{"compound": "HfZr3O8", "space_group": "Pmm2", "system": "+1.6% biaxial strain in the (100) plane", "method": "HSE06@PBE", "computed smallest direct gap [eV]": 6.193}
{"compound": "BaCo3Tl2Pb4", "space_group": "Cmcm", "method": "DFT (PBE)", "lattice constant a [Å]": 8.425, "lattice constant b [Å]": 26.47, "lattice constant c [Å]": 4.400}
{"compound": "BiInTa2Se8", "space_group": "P2", "system": "at 2 GPa", "method": "PBE+D3(BJ)", "lattice constant a [Å]": 5.698, "lattice constant b [Å]": 7.781, "lattice constant c [Å]": 6.383, "density [g/cm³]": 7.732, "mean distance to the nearest neighbour [Å]": 2.609, "shortest distance from Bi to its first shell of neighbours [Å]": 2.823}
{"compound": "Ge3As4", "space_group": "Fd-3m", "method": "PET-OMAD-S (machine-learned potential)", "volume [Å³/atom]": 22.1}
{"compound": "W3NbS4Te4", "space_group": "Pm", "method": "DFT-LDA", "density of states within about 0.4 eV of the Fermi level [states/eV per atom]": 0.380}
{"compound": "TiPdSi2", "space_group": "Pmc2_1", "method": "DFT (PBE)", "formation energy [eV/atom]": -0.49}
{"compound": "Cd5ZnSe6", "space_group": "R3", "method": "HSE06@PBE", "computed band gap [eV]": 1.53}
{"compound": "Ge", "space_group": "P63/mmc", "method": "MACE-MPA-0 (machine-learned potential)", "remark": "without LO-TO splitting", "highest zone-center phonon [cm-1]": 92, "observed": "Ge (diamond type, Fd-3m): highest zone-centre phonon 301 cm⁻¹ (Raman scattering)"}
{"compound": "MgCdZn2S4", "space_group": "P3m1", "system": "+0.75% axial strain in the [11-20] direction", "method": "PBE+D3(BJ)", "hole mass (harmonic mean over directions) [m_e]": 0.548, "energy relative to the unstrained cell [meV/atom]": 0.260, "uniaxial stress, positive in tension [GPa]": 0.526}
{"compound": "Hf3NbC4", "space_group": "Pm-3m", "system": "at p = 4 GPa", "method": "DFT (PBEsol)", "volume [Å³/atom]": 11.8}
{"compound": "GaInBN3", "space_group": "P3m1", "method": "DFT (PBE)", "volume [Å³/atom]": 11.2}
{"compound": "K4InTaCl12", "space_group": "R-3m", "system": "-3% equibiaxial strain in (0001)", "method": "DFT (PBEsol)", "remark": "doubtful", "electron effective mass [m_e]": 1.47}